Computed values

PBEsol predicts that IrRu3 in Pm-3m has an isotropic aggregate VP of 6.675 km s⁻¹, a transverse wave speed cT in a polycrystalline solid of 3.965 km s⁻¹ and a Debye temperature from elastic constants of 548.6 K.
PBE gives rock salt lead(II) selenide (at 6 GPa) an isotropic aggregate VP of 3.625 km s⁻¹, a transverse wave speed cT in a polycrystalline solid of 1.929 km s⁻¹ and a Debye temperature from elastic constants of 213.8 K. Experiment gives PbSe (Fm-3m) at ambient pressure a longitudinal speed of sound of 3200 m/s (300 K, ultrasonic pulse-echo), a transverse speed of sound of 1750 m/s, or 1.75 km/s (300 K, ultrasonic pulse-echo) and a Debye temperature of 156 K (0 K).
PBEsol predicts that B6Mg2Y in R-3m has an isotropic aggregate VP of 9.607 km s⁻¹, a transverse wave speed cT in a polycrystalline solid of 6.021 km s⁻¹ and a Debye temperature from elastic constants of 904.5 K.
PBEsol gives zinc blende beryllium selenide (-2.4% uniaxial strain along [110]) an isotropic aggregate VP of 5.983 km s⁻¹, a transverse wave speed cT in a polycrystalline solid of 3.526 km s⁻¹ and a Debye temperature from elastic constants of 455.7 K.